{"formula": "potassium sodium cobalt fluoride (K₂NaCoF₆)", "sg": "Immm", "xc": "r²SCAN+U", "spin polarisation of a current along its best direction [%]": 0.0, "largest altermagnetic splitting [eV]": 0.00, "mean altermagnetic splitting [eV]": 0.000}
{"formula": "chromium vanadium fluoride (CrVF₅)", "sg": "C2/c", "xc": "r²SCAN+U+rVV10", "spin polarisation of a current along its best direction [%]": 0.0, "largest altermagnetic splitting [eV]": 0.00, "mean altermagnetic splitting [eV]": 0.000, "lead of the best altermagnetic order over the best other [meV per magnetic atom]": -8.2}